crystal; system; method; oxygen–hydrogen distance for the bond that the reaction cleaves [Å]; Mayer bond order (MBO) of the O–H bond cleaved during the reaction; Rh–O distance (bond formed in the reaction) [Å]; rhodium-oxygen bond order from Mayer analysis for the bond that the reaction forms; Rh–H distance (bond formed in the reaction) [Å]; rhodium-hydrogen bond order from Mayer analysis for the bond that the reaction forms
reactant complex of the gas-phase oxidative addition Rh(C2H4)(acac) + CH3OH → RhH(C2H4)(CH3O)(acac); "singlet; acac: acetylacetonate"; ωB97X-D3(BJ); 0.97; 0.94; 2.13; 0.35; 2.51; 0.00